Computed values

crystal	space group	method	computed band-gap energy [eV]
Ba₃Sr₁₂In	P4/mmm, tetragonal	r2SCAN meta-GGA	0.00
EuScSi2O7	C2	HSE06 hybrid DFT	3.45
LaZr9O20	P1	HSE06 hybrid DFT	2.27
Cs₃Eu₄Cl₁₂	Im3̄, cubic	HSE06 hybrid DFT	0.00
PbNb(PO₄)₂	C2/m, monoclinic	HSE06 hybrid DFT	2.27
C30H40N2O2S4	P-1	HSE06 hybrid DFT	1.58
CsHB2P2O9	P21/c	HSE06 hybrid DFT	7.90
BaEuFe2O5	P4/mmm	HSE06 hybrid DFT	0.00